DFT results

R-3m RbDyO2(0001) on Fd-3m Si(110), fit 4 was studied in r2SCAN+rVV10 with HSE06 band edges (remark: 4f levels left out), where its valence band offset E_v(RbDyO2) − E_v(Si) equals -0.375 eV and its conduction band offset E_c(RbDyO2) − E_c(Si) equals 3.55 eV. Within r2SCAN+rVV10, a CoSi(100) [P2_13]/Ca4P2O(001) [I4/mmm] junction (remark: this method failed a lab check: work of separation) is found to have an interfacial work of separation of 1.92 J/m2.